Computed values

We ran r2SCAN on cubic double perovskite TaAlSr2O6 and found that its energy relative to the P4/mmm (form 1) structure is -50.29 meV/atom.